DFT results

According to GFN1-xTB (tight binding), tetragonal ordered Al0.8In0.2P0.8Sb0.2 [I-4] has a VRH shear modulus G of 29.86 GPa, a Young's modulus (Voigt–Reuss–Hill average) of 78.81 GPa, a C11 of 105.1 GPa, a C12 of 52.22 GPa, a C13 of 59.87 GPa and a C33 of 101.7 GPa.

According to PET-OMat-S (machine-learned potential), ZrIr2Cu [P4/mmm] has a VRH shear modulus G of 96.95 GPa, a Young's modulus (Voigt–Reuss–Hill average) of 252.3 GPa, a C11 of 301.8 GPa, a C12 of 151.7 GPa, a C13 of 171.1 GPa and a C33 of 314.0 GPa.

At the MACE-MPA-0 (machine-learned potential) level, SrIrRh [Imma] shows a VRH shear modulus G of 52.73 GPa, a Young's modulus (Voigt–Reuss–Hill average) of 138.8 GPa, a ν (Hill average) of 0.316, an aggregate compressional wave velocity VP of 4.241 km s⁻¹, a transverse elastic wave velocity in the polycrystal of 2.201 km s⁻¹ and a Debye temperature (elastic) of 272.7 K.

At the PET-OMAD-S (machine-learned potential) level, InGa2As3 [Imm2] shows a VRH shear modulus G of 30.33 GPa, a Young's modulus (Voigt–Reuss–Hill average) of 77.61 GPa, a ν (Hill average) of 0.280, an empirical-model Hv of 4.579 GPa, an aggregate compressional wave velocity VP of 4.276 km s⁻¹ and a transverse elastic wave velocity in the polycrystal of 2.365 km s⁻¹.

At the PET-MAD-S 1.6 (machine-learned potential) level, orthorhombic Pt2Ta [Immm] shows a VRH shear modulus G of 104.7 GPa, a Young's modulus (Voigt–Reuss–Hill average) of 271.1 GPa, a ν (Hill average) of 0.294, an aggregate compressional wave velocity VP of 4.239 km s⁻¹, a transverse elastic wave velocity in the polycrystal of 2.290 km s⁻¹ and a Debye temperature (elastic) of 303.1 K.

At the SevenNet-l3i5 (machine-learned potential) level, rhombohedral LaNaO6Ti2 [R3] shows a VRH shear modulus G of 42.46 GPa, a Young's modulus (Voigt–Reuss–Hill average) of 114.3 GPa, a C11 of 248.3 GPa, a C12 of 110.8 GPa, a C13 of 60.55 GPa and a C33 of 180.8 GPa.

According to PET-OMAD-S (machine-learned potential), hexagonal GeKP [P63mc] has a VRH shear modulus G of 24.16 GPa, a Young's modulus (Voigt–Reuss–Hill average) of 59.90 GPa, a C11 of 74.58 GPa, a C12 of 24.27 GPa, a C13 of 21.60 GPa and a C33 of 62.31 GPa.

According to MACE-MPA-0 (machine-learned potential), LaLuS2 [P4/mmm] has a VRH shear modulus G of 43.17 GPa, a Young's modulus (Voigt–Reuss–Hill average) of 111.9 GPa, a C11 of 147.7 GPa, a C12 of 100.3 GPa, a C13 of 28.87 GPa and a C33 of 210.6 GPa.